Simulation summary

Compound & Space group & System & Theory & Remark & Mass-weighted displacement ΔQ between charge states +2 and +1 [amu^½ Å] & Maximum atomic displacement between charge states +2 and +1 [Å] \\
\hline
monoclinic HfO$_{2}$ & P2$_{1}$/c & defect pair of a lanthanum atom occupying a hafnium lattice site and a carbon atom occupying an oxygen lattice site (La$_{Hf}$–C$_{O}$), O site type: 3 × Hf at mean 2.08 Å, spin polarization 1 μB at q = +2 and 2 μB at q = +1, metastable minimum used for q = +1 & r²SCAN & it has rearranged away from the named sites; one charge is never the lowest (negative U) & 2.82 & 0.19 \\